Simulation summary

1. CuV2S4 (F-43m): DFT (r2SCAN) average Bader volume per Cu atom 13.1 Å^3, average Bader volume per V atom 9.3 Å^3, average Bader volume per S atom 21.9 Å^3
2. Zr2FeCo3 (P6_3/mmc): DFT (r2SCAN) bulk modulus B_0 152 GPa
3. Nb3IrPt2 (P4/mmm): DFT (r2SCAN) mean atomic volume 16.1 Å^3/atom
4. MnAlP (Pnma): DFT (r2SCAN) ρλ along the worst axis 47.3 ×10⁻¹⁶ Ω m²